| Crystal | Symmetry | Case | Functional | Remark | Result |
|---|---|---|---|---|---|
| BaCd2 | No. 227 | on the lattice of BaIn2 | r2SCAN meta-GGA | - | average DOS within approximately ±0.2 eV of the Fermi level 0.939 states/eV per atom; isotropically averaged Drude plasma energy 4.200 eV; ρ_0λ averaged over transport directions 13.68 10⁻¹⁶ Ω m² |
| TaZnBi | No. 139 | - | optB88-vdW | - | average DOS within approximately ±0.2 eV of the Fermi level 0.343 states/eV per atom |
| Mg3ZrAu4 | No. 229 | - | rSCAN | - | average DOS within approximately ±0.2 eV of the Fermi level 0.578 states/eV per atom |
| Zr4RhGa | No. 97 | - | DFT (PBEsol) | - | in-plane ρ_0 × λ (⊥ c) 22.39 10⁻¹⁶ Ω m²; ρ × λ parallel to the c axis 10.07 10⁻¹⁶ Ω m²; isotropic Poisson ratio (VRH) 0.373; polycrystalline longitudinal elastic wave velocity v_l 4.808 km/s; transverse acoustic velocity v_T in polycrystalline form 2.165 km/s; Θ_D (elastic) 271.0 K |
| calcium magnesium oxide (CaMgO2) | No. 152 | - | rigid-ion Morse (force field) | without LO-TO splitting | ω_max(Γ) 657 cm-1 |
| TiCoNiAl3 | I4/mmm | - | DFT (PBEsol) | - | bulk modulus 152 GPa |
| BaOsAsO6 | No. 149 | - | r2SCAN+rVV10 | not the ground state | largest on-site spin moment 1.567 μB |
| Mg6SSe5 | No. 12 | - | DFT (PBEsol) | - | calculated E_g 1.9 eV |
| Sc3FeO | No. 221 | -1.5% biaxial strain in the (111) plane, other dimensions held | DFT (PBEsol) | - | wavenumber of the lowest-lying optical phonon at the Brillouin zone centre (negative if imaginary) 118.7 cm-1 |
| Ta3W5 | Pmm2 | - | DFT (PBEsol) | - | average DOS within approximately ±0.2 eV of the Fermi level 0.782 states/eV per atom; VRH shear modulus G 95.19 GPa; Young's modulus (Voigt–Reuss–Hill average) 255.9 GPa; isotropic Poisson ratio (VRH) 0.344; polycrystalline longitudinal elastic wave velocity v_l 4.682 km/s; transverse acoustic velocity v_T in polycrystalline form 2.283 km/s |
| Al5P3Sb2 | R3m | - | PBEsol0 | - | calculated lowest direct bandgap 1.868 eV |
| Y4Te3S4 | No. 12 | - | r2SCAN meta-GGA | - | E_f -2.0 eV/atom |